| crystal | symmetry | system | functional | remark | work function [eV] | measured |
|---|---|---|---|---|---|---|
| Sc2PtSn | - | (110) film, about 9 Å thick (on the ordered crystal's own axes), with Zr for the outermost Sc | MS-B86bl | - | 3.73 | - |
| SrCu | - | (11-20)-oriented film, thickness of about 8 Å, with substitution of the outermost Cu by Ag | DFT-PBEsol | - | 3.07 | - |
| LaAg2Zn | R-3m | (11-20) surface, 11.4 Å film | DFT-PBEsol | - | 3.71 | - |
| NbGa (001) surface | I4_1/amd | 14.8 Å slab | DFT-HSE06 | - | 4.04 | - |
| TiPd3 | I4/mmm | (100) surface, 3.9 Å film | r²SCAN+rVV10 | - | 4.78 | - |
| Pd2Te2SeS | P3m1 | two-dimensional (2D) nanosheet, 2 monolayers | HISS | doubtful | 6.50 | - |
| TiTa2NbC4 (100) surface | I-4m2 | 6.6 Å slab | r²SCAN+SOC | - | 3.39 | - |
| TaSn2 | Fddd | (010) surface, 9.8 Å film | DFT-r2SCAN | - | 4.02 | - |
| CaMg5Ag2 (010) surface | Immm | 13.0 Å slab | r²SCAN+D3(BJ)-ATM | - | 3.37 | - |
| V3Al (110) surface | P4/mmm | 8.6 Å slab | DFT-r2SCAN | - | 4.77 | - |
| Hf3ZrN3 (11-20) surface | R3m | 8.0 Å slab | HSE12s | - | 3.44 | - |
| CaLa4Au5 | - | (110)-oriented film, approximately 10 Å thick, {110} in cubic notation | vdW-DF3-opt2 | - | 3.12 | - |
| LaAg2Si2 | I4/mmm | (100) surface, 6.4 Å film | DFT-PBEsol | - | 4.00 | - |
| NiAuIn4 (101) surface | P4/mmm | 7.3 Å slab | AM05 | - | 3.91 | - |
| Ti3CN2 (001) surface | Cmcm | 8.5 Å slab | N12 | - | 2.99 | - |
| Ta3Al | - | (010)-oriented film, approximately 10 Å thick, indexed in the ordered unit cell, with Ga on the outermost Al sites | DFT-HSE06 | - | 4.49 | - |
| hcp Sn | P63/mmc | (11-20) surface, 10.1 Å film | HSE03+SOC | - | 4.02 | Sn (hexagonal): work function = 4.38 eV (photoelectric effect) |
| CaLa4Zn5 | P4/mmm | (101) surface, 10.8 Å film | BLYP | - | 1.88 | - |
| LaTlI | - | Sr atom occupying a La lattice site (Sr(La)) in a sheet, 1/8 substitution | HISS | doubtful | 4.49 | - |
| YSc2ZrSb2 (100) surface | I4mm | 6.2 Å slab | DFT-PBEsol | - | 3.35 | - |
| Zr6CN2 | P-31m | (10-10) surface, 14.7 Å film | r²SCAN+SOC | - | 3.05 | - |
| Ge9C (100) surface | Imm2 | 5.8 Å slab | DFT-r2SCAN | - | 4.82 | - |
| Nb2CrFe3 (10-10) surface | P6_3/mmc | 12.5 Å slab | BEEF-vdW | doubtful | 4.35 | - |
| Sn2GeS2Se4 | - | Bi substituting for Sn in a sheet, 16.7% Bi | DFT-r2SCAN | - | 6.22 | - |